Calculated properties

We ran DFT (LDA) on wurtzite Al0.83Sc0.17N with Ga on 50% of the cation sites (stress-free, one quasi-random Ga24Al16Sc8N48 cell, lowest unconstrained path found for polarization reversal in 48 formula units) (remark: not checked against measurements) and found that its ferroelectric switching energy barrier is 93.6 meV per formula unit. We ran r²SCAN+rVV10 on hexagonal wurtzite GaN having Zn on 18.8% of its cation sites and compensating vacancies on 6.25% of its N sites (zero stress, single Ga39Zn9N45 SQS, homogeneous polarization switching via the nonpolar h-BN-like phase) (remark: not checked against measurements) and found that its ferroelectric switching energy barrier is 350.5 meV per formula unit and its end-point energy difference of the switching path (final minus initial) at fixed dopant arrangement is 15.0 meV per formula unit. When wurtzite Al0.67Sc0.33N with Ca on 2.08% of the cation sites and Hf on 2.08% of the cation sites (stress-free, one quasi-random Al30Sc16HfCaN48 cell, uniform polarization reversal through the layered hexagonal structure) is calculated with DFT-r2SCAN (remark: not checked against measurements), the ferroelectric switching energy barrier is 85.5 meV per formula unit, the end-point energy difference of the switching path (final minus initial) at fixed dopant arrangement is 7.5 meV per formula unit and the P_sp (half the switching charge along c) is 107.6 μC/cm². We ran HSE06 on r²SCAN+rVV10 geometries on polar orthorhombic HfO2 (space group 29) with a cation-site Ti fraction of 6.25% (+1% biaxially strained (111) film, disorder represented by a single Hf30Ti2O64 SQS, concerted polarization flip via Pbcm as the oxygens pass between cations from one side of their plane to the other) (remark: not checked against measurements) and found that its ferroelectric switching energy barrier is 192.5 meV per formula unit.